Within HSE06 on r2SCAN geometries, an In atom (bonded to 6 O at 2.05 to 2.30 Å) in a-InGaZnO$_{4}$ (cooling rate 3 K/ps) (quenched sample no. 4, free of defects) (remark: such values missed their lab check, which had only other elements; a learned potential made the glass) is found to have a ¹¹⁵In C_Q of -116 MHz.